When bis(ethylcyclopentadienyl)ruthenium adsorbed on a full inhibitor layer of (dimethylamino)trimethylsilane (bound by SiMe3(NMe2) → SiC3H9* + C2H6N*; 1.2 per nm²), less one molecule per cell, on W(110) surface covered by half a monolayer of oxygen on triply coordinated sites in a (2×1) pattern (1.70 nm² cell) is calculated with r2SCAN+rVV10, the shortest distance from the molecule's H to the surface's W is 2.84 Å, the vertical distance of the precursor's Ru above the undisturbed layer's highest heavy atom is 1.3 Å and the Q_Bader(adsorbate) is -0.01 e.